First-principles data

β-Si3N4(0001) with surface group densities of 6.0 nm⁻² (OH) and 6.0 nm⁻² (NH), bis(ethylcyclopentadienyl)ruthenium adsorbed on a full inhibitor layer of bis(dimethylamino)dimethylsilane (bound by SiMe2(NMe2)2 + H* → SiC4H12N* + C2H7N; 2.0 per nm²), supercell area of 1.50 nm² by optB88-vdW//r2SCAN+rVV10 (remark: not checked against measurements; the slab has a lower form) → E_ads of the molecule (negative = bound) -0.80 eV
methylated a-SiO2 slab modeling SiOCH, bearing 2.8 Si-CH3 groups and 1.4 OH groups per nm², tricarbonyl(trimethylenemethane)ruthenium adsorbed on a full inhibitor layer of (dimethylamino)trimethylsilane (bound by SiMe3(NMe2) + H* → SiC3H9* + C2H7N; 0.7 per nm²), supercell area of 1.45 nm² by r2SCAN+rVV10 (remark: not checked against measurements; one patch of a glass that a learned potential made; the slab may have a lower form) → E_ads of the molecule (negative = bound) -0.55 eV
bare tungsten(110), MoCl5 adsorbed on a full inhibitor layer of benzotriazole (bound by benzotriazole → C6H5N3*; 2.0 per nm²), supercell area of 1.48 nm² by r2SCAN+rVV10 (remark: not checked against measurements) → E_ads of the molecule (negative = bound) -2.26 eV
pristine TiN(100), MoO2Cl2 adsorbed on a full inhibitor layer of acetylacetone (enol) (bound by Hacac → C5H7O2* + ½ H2; 3.4 per nm²), less one molecule per cell,, supercell area of 1.78 nm² by optB88-vdW//r2SCAN+rVV10 (remark: not checked against measurements; it binds more strongly between the inhibitors; the adsorbed precursor is ionized, so this holds only at about one per cell) → E_ads of the molecule (negative = bound) -1.07 eV
bare ruthenium(0001), HfCl4 adsorbed on a full inhibitor layer of aniline (bound by aniline → C6H6N* + ½ H2; 1.9 per nm²), supercell area of 1.57 nm² by optB88-vdW//r2SCAN+rVV10 (remark: not checked against measurements) → E_ads of the molecule (negative = bound) -2.80 eV
bare Mo(110), MoOCl4 adsorbed on a full inhibitor layer of acetylacetone (enol) (bound by Hacac → C5H7O2* + ½ H2; 3.3 per nm²), less one molecule per cell,, 1.54 nm² cell by optB88-vdW//r2SCAN+rVV10 (remark: not checked against measurements) → E_ads of the molecule (negative = bound) -3.58 eV
amorphous HfO2 with 6.7×10¹⁴ OH/cm², HfCl4 adsorbed on a full inhibitor layer of ethanol (bound by EtOH + OH* → C2H5O* + H2O; 5.9 per nm²), supercell area of 1.19 nm² by r2SCAN+rVV10 (remark: not checked against measurements; one patch of a glass that a learned potential made) → E_ads of the molecule (negative = bound) -0.55 eV
amorphous Al2O3 with 7.2×10¹⁴ OH/cm², H2 adsorbed on a full inhibitor layer of acetylacetone (enol) (bound by Hacac + OH* → C5H7O2* + H2O; 3.6 per nm²), supercell area of 1.11 nm² by r2SCAN+rVV10 (remark: this method missed its lab check on layers' densities and losses; one patch of a glass that a learned potential made; the slab has a lower form) → E_ads of the molecule (negative = bound) -0.14 eV